PrNi2Bi2 in P4/nmm, #129
functional: r2SCAN+rVV10
formation energy from the elements: -0.38 eV/atom